When a W atom (in C5O5W; bonded to 5 C, and to 2 Cu of the surface) of the adsorbed product of the step W(CO)6 → W(CO)5* + CO* on bare Cu(111) (coverage 1.14 per nm²) is calculated with r2SCAN+rVV10 (remark: the product may have lower forms), the shortest bond length W-C is 1.99 Å, the longest bond length W-C is 2.06 Å, the shortest bond length W-Cu (to the surface) is 2.67 Å, the longest bond length W-Cu (to the surface) is 2.68 Å and the height above the adsorbate-free surface's top heavy atom is 2.3 Å.
When a W atom (bonded to 6 C) of intact adsorbed W(CO)6 on am-Al₂O₃ with a surface F concentration of 7.2 at./nm² (θ = 0.90 nm⁻²) is calculated with r2SCAN+rVV10 (remark: one small patch, and a learned potential made the glass; the surface is metastable, as it has a lower form), the shortest bond length W-C is 1.99 Å, the longest bond length W-C is 2.08 Å and the height above the adsorbate-free surface's top heavy atom is 2.0 Å.
We ran r2SCAN+rVV10 on a W atom (in C4O4W; bonded to 4 C, and to 4 Pt of the surface) of the adsorbed product of the step W(CO)5* → W(CO)4* + CO* (earlier: W(CO)6 dissociates at its bond to CO) on bare Pt(111) surface (θ = 0.94 nm⁻²) (remark: the program warned about the relaxation's electronic state; the product may have lower forms) and found that its shortest bond length W-C is 1.99 Å, its longest bond length W-C is 2.05 Å, its shortest bond length W-Pt (to the surface) is 2.58 Å, its longest bond length W-Pt (to the surface) is 3.38 Å and its height above the adsorbate-free surface's top heavy atom is 2.2 Å.